With r2SCAN, we obtain for H at an interstitial site in amorphous In-Ga-Zn oxide (In:Ga:Zn = 3:2:1 at. ratio) (charge state -1, H forms a hydroxyl on an O with two Zn neighbours (2.04, 2.15 Å) and one In (2.51 Å), nearest other O 1.73 Å from H) (remark: a learned potential made the glass; this method's wavenumbers just missed their lab check) a harmonic wavenumber of the O–H stretching mode of 3179 1/cm, a r(O–H) of 0.993 Å and a QTAIM charge of H of 0.59 e. With r2SCAN, we obtain for H_i defect in amorphous Ga-Zn oxide, cation ratio Ga:Zn = 1:1 (defect charge +1, hydroxyl bridging Ga and Zn via its O, with bonds of 1.88 and 1.94 Å respectively, H to next O 1.77 Å) (remark: a learned potential made the glass; this method's wavenumbers just missed their lab check) a harmonic wavenumber of the O–H stretching mode of 3360 1/cm, a r(O–H) of 0.981 Å and a QTAIM charge of H of 0.61 e.